First-principles data

At the PBEsol level, volume diffusion of zinc in rhodium (remark: the same calculation in r2SCAN missed its lab check) shows a migration barrier of the pair of substitutional Zn and a vacancy on Rh sites of 1.82 eV.